Computed values

Formula; System; Functional; Remark; Result
bilayer of GaSe-type In2SSe (S-In-In-Se from the bottom) on InSe in AbbA CbbC stacking; stacking sequence read from the bottom up, capital letters denote anions, lattice-matched by strain; rev-vdW-DF2; not checked against measurements; "valence band maximum relative to the vacuum above -5.789 eV; conduction band minimum relative to the vacuum above -4.838 eV"
2H-MoSe2; barium-on-molybdenum substitution; HSE06; not converged with the cell's size; "transition level above valence band (0/-1) 0.28 eV; transition level below conduction band (0/-1) 1.13 eV"
amorphous Ga-Zn-O with Ga:Zn = 2:1; "O atom (bonded to 1 Ga and 3 Zn; to 2 Ga and 3 Zn without the defect; 2.38 Å from the defect) at an O vacancy holding one H (charge -1; as H on metal; the missing O was bonded to 2 Ga and 2 Zn; nearest metals Ga at 1.6 Å, Ga at 2.1 Å, Zn at 2.4 Å, Zn at 3.3 Å and Zn at 3.4 Å)"; r2SCAN; "such values missed their lab check; a learned potential made the glass; metals trap two of the electrons; includes a lasting rearrangement of the glass"; "quadrupole coupling C_Q of ¹⁷O -1.61 MHz; field-gradient asymmetry η 0.40"
Mo_2 on clean monoclinic ZrO2(-111); -; r2SCAN+rVV10; "this method missed its lab check; reactions weren't searched for, so a lower one may exist"; energy of a form that breaks surface bonds, relative to the lowest intact form 0.05 eV
reaction SiH3Cl* → SiH3* + Cl* on Co/Si-terminated CoSi(100) precovered with 8.5 Cl per nm²; cell cross-section 1.17 nm^2; harmonic transition-state theory on r2SCAN+rVV10//rev-vdW-DF2; "the same calculation in rev-vdW-DF2 missed its lab check on clean surfaces' barriers; the saddle has no imaginary mode on a rigid slab; the layer rearranges into a higher form than its reference, and a lower one may exist; the slab's lower magnetic state isn't used"; log10 of the reaction probability per collision from the gas (300 °C, if the layer doesn't block it) -32.3
β-Si3N4(0001) with NH2 and NH coverages of 6.0 and 6.0 nm⁻²; "band of the twist of CH2 bonded to two C (the higher in wavenumber of 2 such; one mode per cell) at the reacting site after the step Ru(chd)(CO)3 → Ru(chd)(CO)2* + CO (chd = 1,3-cyclohexadiene), supercell cross-section 1.5 nm²"; r2SCAN+rVV10; "such values missed their lab check in r2SCAN+rVV10; the product may have lower forms"; harmonic wavenumber 1254 cm-1
a-InGaZnO (In:Ga:Zn = 3:2:1); In atom (bonded to 6 O at 2.02 to 2.50 Å), quenched sample no. 5, free of defects; HSE06 on r2SCAN geometries; "such values missed their lab check, which had only other elements; a learned potential made the glass"; quadrupole coupling C_Q of ¹¹⁵In -302 MHz
polar orthorhombic (Pca21) Hf0.75Zr0.25O2 with Si on 6.25% of the cation sites; stress-free, one quasi-random Hf23Zr7Si2O64 cell; HSE06; not checked against measurements; calculated band gap (counting any defect levels) 5.93 eV